DFT results

An arsenic–beryllium defect pair (As_N–Be_Ga) in gallium nitride (charge 0, spin 1/2, about Cs symmetry, nucleus: N with 1 Be at 1.73 Å and 3 Ga at 1.94 to 1.98 Å, 3.02 Å from the atom with the most spin) was studied in r2SCAN on HSE06 geometries, where its Voronoi atomic spin population ρ equals 0.074 electrons.

Within PBEsol on HSE06 geometries, a lanthanum–tungsten defect pair (La_Zr–W_Hf) in HZO (#7) (polar orthorhombic phase, Hf and Zr in alternate (001) planes, charge -1, spin 1, about C1 symmetry, nucleus: La with 8 O at 2.24 to 2.90 Å, part of the defect, 3.76 Å from the atom with the most spin) (remark: hardly checked against measurements for such a metal; the isotropic part lacks core polarization) is found to have a ¹³⁹La isotropic hyperfine coupling constant of 0.01 MHz and a ¹³⁹La dipolar hyperfine term A_dip (A∥ = A_iso + 2A_dip) of -0.69 MHz.

oxidation in aqueous solution of the Si-Si bond in SiF-Si at a corner atom of a ten-silicon-atom cage capped with H, mimicking a (111) face, by H2O2 together with HF (multi-step oxidation pathway, 3 extra explicit waters, 1 mol L⁻¹ pre-associated etchant) was studied in PBE0-D3(BJ)/SMD//B3LYP-D4 (remark: this method missed its lab check; a structure keeps a stray imaginary mode), where its G_rel of the intermediate (adduct, 25 °C, separated reactants as reference) equals 68.0 kJ/mol.

One triplet O2 molecule in HfO2 in the amorphous state (guest in the most stable position of one cell, its centre 1.98 Å from the nearest atom of the empty glass, nearest guest–host pair O–O at 2.16 Å) was studied in r2SCAN+rVV10 (remark: not checked against measurements; a learned potential made the glass; the search can miss sites where the gas takes an electron or reacts; the gas is partly an ion, which semilocal DFT favours; some of the gas's spin passes to the glass), where its binding energy of the dissolved species in the host (free gas as zero, negative if bound) equals 1.16 eV and its ZPE term in the dissolution energy equals 0.07 eV.

Within HSE06//r2SCAN+rVV10, α-quartz SiO2(10-10) with 7.6 vicinal silanols per nm², after adsorbing 6.1 HF per nm² (surface unit cell of 1.31 nm²) is found to have a vacuum potential energy step change from the unmodified surface, relative to the deep-slab potential of 0.23 eV.

Within r2SCAN+rVV10, the reaction N-H* + Sn(iPr)(NMe2)3 → N-Sn(iPr)(NMe2)2* + HNMe2 (first ligand exchange) on β-Si3N4(0001) with respective NH2 and NH surface densities of 6.0 and 6.0 nm⁻² (1.50 nm² surface cell) is found to have a d(Sn–N) of the new bond in the product of 2.02 Å.

An O atom (neighbours Ga at 2.08 Å (which has 4 O), In at 2.09 Å (5 O), In at 2.14 Å (5 O), In at 2.50 Å (6 O); 2.47 Å from the defect) at an O vacancy (charge +2; the missing O was bonded to 1 In, 1 Ga and 1 Zn; nearest metals Ga at 2.2 Å, In at 2.5 Å, Zn at 2.6 Å, In at 3.1 Å and Ga at 3.5 Å) in non-crystalline In–Ga–Zn oxide with [In]:[Ga]:[Zn] = 3:2:1 was studied in LAK ΔSCF on r2SCAN geometries (remark: not checked against measurements; a learned potential made the glass; without the cell's charged background, about 0.2 eV higher per unit of positive charge), where its O 1s core-level binding energy shift relative to the O average in the defect-free film equals 0.73 eV.

Within PBEsol, F diffusion in bulk hcp Ru (remark: the same calculation in r2SCAN missed its lab check) is found to have an Ea (diffusion, incl. any defect formation) of 1.92 eV.

An aluminum–nitrogen defect pair (Al_Zr–N_O) in monoclinic zirconia (charge +1, spin 1/2, on the O site with 3 Zr at a mean 2.09 Å, about C1 symmetry, nucleus: Zr with 7 O at 2.01 to 2.36 Å, 3.28 Å from the atom with the most spin) was studied in DD-PBE0 on HSE06 geometries (remark: this charge is never the stable one; the isotropic part is numerically unsure by about 3 MHz; the isotropic part lacks core polarization), where its isotropic hyperfine parameter a for zirconium-91 equals -9.09 MHz.

substitutionally doped 2H-WS2 (P63/mmc, I on S, site fraction 6.25%, N_I = 2.3×10²¹ cm⁻³) (layered bulk, periodic dopants (q = 0), undoped r2SCAN+rVV10 cell, w/o SOC) was studied in TASK on r2SCAN+rVV10 geometries (remark: the same calculation in HSE06 missed its lab check), where its calculated ΔEg on doping (host-like band edges) equals -0.280 eV.

monoclinic (P21/c) Hf0.5Zr0.5O2 with La on 6.25% of the cation sites and Cl on 3.12% of the anion sites (stress-free, one quasi-random Hf15Zr15La2O62Cl2 cell) was studied in HSE06 on r2SCAN+rVV10 geometries (remark: not checked against measurements), where its energy relative to the polar orthorhombic Pca2_1 phase equals -58.3 meV per formula unit.

*HCOOH → *HCOO + *H on CO*-precovered Ir(111), 3.9 CO* nm⁻² (1.03 nm² surface supercell) was studied in harmonic transition-state theory on optB88-vdW//rev-vdW-DF2 (remark: the same calculation in rev-vdW-DF2 missed its lab check on clean surfaces' barriers), where its log10 of the forward rate constant in s⁻¹ at 200 °C equals 9.6, its log10 of the forward rate constant in s⁻¹ at 300 °C equals 10.2, its log10 of the forward rate constant in s⁻¹ at 400 °C equals 10.6 and its log10 of the reverse rate constant in s⁻¹ at 300 °C, per site at unit coverages equals 6.3.

selenium-doped cubic BN (space group F-43m), 1.56% N-site substitution, 1.3×10²¹ cm⁻³ (periodic dopants in the neutral charge state, lattice vectors of the r2SCAN-relaxed undoped host, spin-orbit effects omitted) was studied in LAK on r2SCAN geometries (remark: the same calculation in HSE06 missed its lab check), where its electron effective mass from the plasma frequency (undoped host, rigid bands, same n) equals 0.426 m_0 and its rigid-band unscreened plasma energy of the pristine host at equal electron density equals 2.07 eV.

A C atom (in a molecule with no bond to the surface; bonded to 3 H and Si; C-Si 1.86 Å; one of 3 alike) of intact adsorbed SiMe4 on bare a-InGaZnO4 (coverage 0.86 × 10¹⁴ cm⁻²) was studied in r2SCAN ΔSCF on r2SCAN+rVV10 geometries (remark: its lab check passed, but had no case like this; one small patch, and a learned potential made the glass), where its binding energy Eb of the carbon 1s level with respect to the vacuum level of the surface without adsorbates (calibrated to one measured line) equals 290.16 eV.

Within r2SCAN+rVV10 on rescaled rev-vdW-DF2 geometries, outward diffusion of O at the Al-terminated NiAl(100) surface (1.5 O atoms/nm², from its most stable site 2.15 to 4.3 Å deep to that up to 2.15 Å deep) (remark: not checked against measurements) is found to have an overall barrier height excluding zero-point energy of 0.08 eV.

A substitutional phosphorus impurity at the silicon site in zircon-type ZrSiO4 (net magnetization 1 μB (q = -2), 0 μB (q = -3), metastable geometry for q = -2) was studied in r2SCAN (remark: it has rearranged away from the named sites; one charge is never the lowest (negative U); such values missed their lab check), where its reorganisation energy λ for q = -2, starting at the q = -3 equilibrium geometry equals 1.34 eV, its Huang-Rhys parameter for charge state -2, from the relaxed geometry of charge state -3 equals 47, its effective mode energy in charge state -2, one-dimensional -2/-3 configuration coordinate equals 24 meV, its reorganisation energy λ for q = -3, starting at the q = -2 equilibrium geometry equals 1.47 eV, its Huang-Rhys parameter for charge state -3, from the relaxed geometry of charge state -2 equals 36 and its effective mode energy in charge state -3, one-dimensional -2/-3 configuration coordinate equals 36 meV.